{"formula": "Si on C's site near the interface of nitrided SiO2 on the polar faces of 4H-SiC", "case": "3.8 Å into the 4H-SiC from interface 1, the Si face, (0001), of 4H-SiC against nitrided SiO2, at a site bonded to 4 Si", "xc": "DFT-HSE06", "remark": "one site in one model; one charge is only metastable; this method missed its lab check", "+2/+1 trap level above the valence band edge of 4H-SiC [eV]": -0.28, "E_CBM − ε(+2/+1) in 4H-SiC [eV]": 3.42, "(+2/+1) charge transition level above the VBM of amorphous SiO₂ [eV]": 2.23, "conduction band minimum of amorphous SiO₂ minus the (+2/+1) charge transition level [eV]": 5.24}